DFT results

1. I stripping from SiI2OC(CH3)(CHC(CH3)(O))* to SiIOC(CH3)(CHC(CH3)(O))* + I* on ScSi(010) with Sc/Si termination (axes c < a < b): optB88-vdW//rev-vdW-DF2 (remark: not checked against measurements) reaction energy (each species adsorbed separately) -1.09 eV
2. the reaction CH3CCH* → CH3CC* + H* on Al/Cu-terminated η2-CuAl(001) (axes b < c < a): RPBE//rev-vdW-DF2 (remark: not checked against measurements) reaction energy (each species adsorbed separately) 0.77 eV
3. SiH3CH3* dissociating to SiH2CH3* + H* on Ni/Si-terminated NiSi(111) at 1.3 iPr-amd/nm², 1.54 nm² cell, iPr-amd: N,N'-diisopropylacetamidinate: optB88-vdW//rev-vdW-DF2 (remark: not checked against measurements; an adsorbed state may be short-lived) reaction energy (each species adsorbed separately) -0.89 eV
4. the reaction SiCl2F2* → SiClF2* + Cl* on Si-terminated HfSi(210) (axes b < c < a): rev-vdW-DF2 (remark: not checked against measurements) reaction energy (each species adsorbed separately) -1.79 eV
5. CHC(O)CHCC(ads) → CCCHC(C)O(ads) + H(ads) on the Rh(100) surface: rev-vdW-DF2 (remark: not checked against measurements) reaction energy (each species adsorbed separately) -0.03 eV
6. reaction TaCpN* → Ta(Cp)* + N* on N-terminated ε-TaN(10-11): r2SCAN+rVV10//rev-vdW-DF2 (remark: this method puts whole depositions too far uphill) reaction energy (each species adsorbed separately) 0.70 eV
7. surface reaction N2H4(ad) → NH2NH(ad) + H(ad) on ethylbenzene-modified Ru(10-15) (1.8 molecules nm⁻²), 1.69 nm² cell, PhEt: ethylbenzene: rev-vdW-DF2 (remark: not checked against measurements) reaction energy (each species adsorbed separately) -0.80 eV
8. Si3H8* dissociating to SiH3SiH2SiH2* + H* on Co/Si-terminated CoSi(100) at 1.3 iPr-amd/nm², 1.56 nm² cell, iPr-amd: N,N'-diisopropylacetamidinate: r2SCAN+rVV10//rev-vdW-DF2 (remark: not checked against measurements; an adsorbate has partly split; an adsorbed state may be short-lived; it may split as it lands; the slab's lower magnetic state isn't used) reaction energy (each species adsorbed separately) 0.10 eV
9. reaction MoF5* + SiH3* → MoF4* + SiH3F* on tetragonal MoSi2(110) with a mixed Mo/Si termination: RPBE//rev-vdW-DF2 (remark: this method puts whole depositions too far uphill) reaction energy (each species adsorbed separately) -0.97 eV
10. La2Si2O7 (amorphous), reaction Si-O + H2 → Si-H + H-O of one molecule with one Si-O bond, min. found across such bonds: rev-vdW-DF2 on r2SCAN+rVV10 geometries (remark: the same calculation in r2SCAN+rVV10 missed its lab check on reaction energies; a learned potential made the glass; the search is unsure in glasses with a metal) reaction energy (from the free gas and the empty glass, negative if favourable) 0.38 eV
11. Hf2Si2O5N2 (amorphous), reaction Hf-N + H2 → Hf-H + H-N of one molecule with one Hf-N bond, min. found across such bonds: r2SCAN+rVV10 (remark: this method missed its lab check on reaction energies; a learned potential made the glass; the search is unsure in glasses with a metal; the attacked bond doesn't fully break) reaction energy (from the free gas and the empty glass, negative if favourable) -0.50 eV
12. reaction ZrCp2Cl* → ZrCp2* + Cl* on Al-terminated D023-ZrAl3(110): optB88-vdW//rev-vdW-DF2 (remark: this method puts whole depositions too far uphill) reaction energy (each species adsorbed separately) 0.22 eV
13. the reaction Si3H8* → SiH3SiH2SiH2* + H* on Si-terminated NbSi2(10-12) precovered with 7.8 CH3O per nm², 1.53 nm² cell: RPBE//rev-vdW-DF2 (remark: not checked against measurements; the surface itself rearranges; an adsorbed state may be short-lived; it may split as it lands; the layer rearranges into a higher form than its reference, and a lower one may exist) reaction energy (each species adsorbed separately) 1.56 eV
14. O2* → 2O* step on Ir(111) precovered with N,N'-dimethylacetamidinate (Me-amd) at 2.5 per nm², 1.61 nm² cell, Me-amd: N,N'-dimethylacetamidinate: r2SCAN+rVV10//rev-vdW-DF2 (remark: not checked against measurements; an adsorbed state may be short-lived) reaction energy (each species adsorbed separately) -2.35 eV
15. elementary step Al(Me-amd)(CH3)* → Al(Me-amd)* + CH3* on the Cu(111) surface, Me-amd: N,N'-dimethylacetamidinate: rev-vdW-DF2 (remark: this method puts whole depositions too far uphill) reaction energy (each species adsorbed separately) 0.64 eV
16. CaMgSi2O6 (amorphous), reaction Mg-O + NH3 → Mg-NH2 + H-O of one molecule with one Mg-O bond, one 1.96 Å bond taken as typical, Mg (attacked, 4 O neighbours) and O (leaving, 1 Si, 1 Mg and 1 Ca neighbours at 104° and 127° to the bond): PBE0-D3(BJ) on r2SCAN+rVV10 geometries (remark: the same calculation in r2SCAN+rVV10 missed its lab check on reaction energies; a learned potential made the glass; other bonds change too; the search is unsure in glasses with a metal; the attacked bond doesn't fully break) reaction energy (from the free gas and the empty glass, negative if favourable) 1.46 eV
17. α-cristobalite SiO2(101) with 4.9 Q3 silanols (single Si-OH) per nm², reaction O-AlMe(OiPr)* + OH → O-Al(OH)(OiPr)* + Me (ligand's substitution by a radical; following O-H* + AlMe2(OiPr) → O-AlMe(OiPr)* + CH4; the grafted Al is bonded to one O and one OH of the surface), surface cell area 1.63 nm²: rev-vdW-DF2//r2SCAN+rVV10 (remark: not checked against measurements) reaction energy (from the separated reactants to the separated products) -2.03 eV, reaction energy (from the separated reactants to the adsorbed products, before desorption) -2.35 eV, desorption energy of the gaseous product 0.32 eV
18. surface step CNH2* → NH2* + C* over Al/Cu-terminated θ-CuAl2(101): RPBE//rev-vdW-DF2 (remark: not checked against measurements; the surface itself rearranges) reaction energy (each species adsorbed separately) -0.95 eV
19. Al(N(CH3)2)_ads + H_ads → Al_ads + HN(CH3)2_ads on a RuAl(110) slab with a mixed Al/Ru top layer: optB88-vdW//rev-vdW-DF2 (remark: this method puts whole depositions too far uphill) reaction energy (each species adsorbed separately) 0.37 eV
20. amorphous MgAl2O4, reaction Mg-O + HF → Mg-F + H-O of one molecule with one Mg-O bond, at one 2.2 Å bond picked as typical, with the attacked Mg bonded to 5 O, and the leaving O to 2 Al and 2 Mg at angles of 90°, 95° and 106° to the bond: PBE0-D3(BJ) on r2SCAN+rVV10 geometries (remark: the same calculation in r2SCAN+rVV10 missed its lab check on reaction energies; a learned potential made the glass; other bonds change too; the search is unsure in glasses with a metal; the molecule falls apart with no barrier) reaction energy (from the free gas and the empty glass, negative if favourable) -0.77 eV
21. silicon (100) surface in the 2×1 reconstruction with one fluorine atom at each end of every dimer, etch step (*Si)2(*SiF)SiF + F(g) → (*Si)2SiF2 + *SiF• (F• breaking the Si-Si dimer bond; biaxially strained by -2%), 1.14 nm² supercell: r2SCAN+rVV10 (remark: not checked against measurements) reaction energy (from the separated reactants to the product) -3.99 eV
22. amorphous HfO2 with 6.7×10¹⁴ F atoms/cm², etch step *HfF5 + *O + HF(g) + H2O(g) → *HfF5-F + *O-H + H2O(g) (HF splitting its H-F bond over HfF5 and O, with H2O as the proton's relay), at a site where one Hf atom starts bonded to F at 1.89, F at 2.06, F at 2.09, F at 2.15, F at 2.16, O at 1.96 Å, 1.19 nm² cell: r2SCAN+rVV10 (remark: not checked against measurements; an adsorbed atom ends beneath the surface; one patch of a glass that a learned potential made; one site of one small amorphous model; the surface is metastable, as it has a lower form) reaction energy (from the separated reactants to the separated products, at the best site found) -0.89 eV
23. otherwise H-covered diamond(001)-2×1, reaction BH2* → BH* + H* (decomposition of an adsorbed fragment; the group's H moves to a surface C atom that is bonded to its site) at the two atoms of one dimer (C-BH2 and bare C), 1.01 nm² cell: ωB97M-V//r2SCAN+rVV10 (remark: not checked against measurements; other bonds change too; the surface rearranged as it relaxed) reaction energy 0.24 eV
24. process Hf(NH)Br4(a) → Hf(HBr)NBr3(a) at the Hf/N-terminated HfN(100) surface: optB88-vdW//rev-vdW-DF2 (remark: this method puts whole depositions too far uphill) reaction energy (each species adsorbed separately) 2.26 eV